DFT results

P substituting for O in K2H2MnOF5 (P21/m) (1 in 4) was studied in r2SCAN+rVV10 (remark: not the ground state), where its theoretical HOMO-LUMO energy gap ΔEHL equals 0.806 eV. Within GGA-PBEsol, a substitutional In impurity at the Hg site (next to 3 Se and 1 Te) in rhombohedral ordered Hg0.5Zn0.5Se0.5Te0.5 (R3m) (site fraction 1/8) is found to have a theoretical HOMO-LUMO energy gap ΔEHL of 0.000 eV. A substitutional S impurity at the F site (site 1 of 3) in monoclinic NiBiF5 (C2/c) (site fraction 1/20) was studied in DD-r2SCANH (remark: not the ground state), where its theoretical HOMO-LUMO energy gap ΔEHL equals 3.697 eV, its total spin moment ms of the cell equals 9 μ_B and its maximum site-projected spin moment equals 1.836 μ_B. A neutral vacancy on the As sublattice (site 6 of 7) in monoclinic Ga4B3As7 (Cm) (42 atoms/cell) was studied in optB88-vdW, where its theoretical HOMO-LUMO energy gap ΔEHL equals 0.000 eV.